## (0001)-oriented hexagonal BeO surface (P63/m), film thickness 4.1 Å
r²SCAN results
electron affinity χ: 1.40 eV
observed: BeO (P63mc): electron affinity = 1.5 eV

## (11-20)-oriented trigonal InAlPSb surface (P3m1), film thickness 6.4 Å
vdW-DF2 results
electron affinity χ: 4.31 eV